1. ilmenite CdTiO3 (R-3): DFT-r2SCAN highest phonon frequency ω_max 748 cm-1, highest long-wavelength LO phonon frequency ω_LO 743 cm-1, average phonon frequency ⟨ω⟩ 342 cm-1, Debye temperature θ_D from the average phonon frequency 657 K, maximum phonon gap 0 cm-1, E_ZPE 63.7 meV per atom